Computed values

| compound | space group | theory | strongest infrared line wavenumber [cm^-1] | maximum IR mode intensity [km/mol] | total IR intensity [km/mol] | highest infrared-active longitudinal optical mode frequency [cm^-1] |
|---|---|---|---|---|---|---|
| CdRhF6 | R-3 | r2SCAN and HSE06 | 563 | 1164 | 2183 | 663 |
| CH3NH3AsO2·H2O | No. 4 | r2SCAN+rVV10 and r2SCAN | 2777 | 2396 | 11914 | 3384 |
| La2CuSe4O12 | No. 14 | r2SCAN and HSE06 | 653 | 1618 | 11044 | 849 |
| Gd2CF2 | No. 164 | r2SCAN and HSE06 | 193 | 2925 | 5848 | 562 |
| Fe2AsP3 | No. 6 | r2SCAN | 314 | 2316 | 6402 | 501 |
| GeSi2O6 | No. 15 | r2SCAN | 975 | 1763 | 6575 | 1216 |
| CaBr2·6H2O | No. 150 | r2SCAN+rVV10 and r2SCAN | 3526 | 4845 | 17296 | 3654 |
| Nb6Mn3O11 | No. 164 | r2SCAN+U and HSE06 | 577 | 6478 | 18483 | 689 |
| Se2S | P1 | r2SCAN+rVV10 and r2SCAN | 356 | 8.05 | 20.9 | 377 |
| AlInP2 | No. 122 | r2SCAN | 422 | 660 | 1820 | 471 |
| Hg3Te2Br2 | I213 | r2SCAN+rVV10 and r2SCAN | 83 | 150 | 560 | 183 |
| GaZn2SbO6 | No. 146 | r2SCAN | 420 | 2451 | 6901 | 725 |
| RhInBa3O6 | No. 167 | r2SCAN | 428 | 1657 | 6578 | 564 |
| BaLaCuO5B | No. 100 | r2SCAN and HSE06 | 1244 | 1610 | 7333 | 1323 |
| alpha-Cs2MoO4 | Pnma | r2SCAN | 830 | 818 | 2738 | 908 |
| VAlSr2O6 | No. 225 | r2SCAN | 273 | 10946 | 15198 | 748 |
| Co2V2O7 | C2/m | r2SCAN+U and HSE06 | 756 | 3522 | 15698 | 1025 |
| AuMgF5 | No. 2 | r2SCAN | 586 | 364 | 1632 | 673 |
| Fe4O5 | No. 63 | r2SCAN+U and HSE06 | 293 | 2123 | 8088 | 627 |
| SrMg2Bi2 | P-3m1 | r2SCAN+rVV10 and r2SCAN | 200 | 658 | 1158 | 247 |
| orthorhombic silver gallium sulfide | - | r2SCAN | 355 | 186 | 1075 | 392 |
| antiperovskite K3OBr | - | r2SCAN+rVV10 and r2SCAN | 270 | 874 | 1250 | 346 |
| SrNiSe2O8 | No. 148 | r2SCAN+U and HSE06 | 850 | 1927 | 4958 | 914 |
| CuBaPS4 | No. 82 | r2SCAN+rVV10 and r2SCAN | 515 | 1010 | 1975 | 541 |
| RuAlO4 | No. 14 | PBEsol+U | 494 | 2035 | 9490 | 756 |
| YbBa2SbO6 | No. 225 | r2SCAN and PBEsol+U | 609 | 3070 | 8239 | 698 |
| RuFeTe4 | No. 10 | r2SCAN | 261 | 778 | 2668 | 293 |
| Ag2BaSiTeSe3 | No. 1 | r2SCAN+rVV10 and r2SCAN | 402 | 379 | 1508 | 426 |
| InYF6 | No. 225 | r2SCAN | 495 | 1777 | 2429 | 599 |
| Zn2SiO5 | No. 44 | r2SCAN | 935 | 664 | 4018 | 1113 |
| Sn2TiO4 | No. 135 | r2SCAN | 405 | 3267 | 9764 | 645 |
| Ti2Zn2SrO7 | No. 44 | r2SCAN | 318 | 3760 | 13690 | 816 |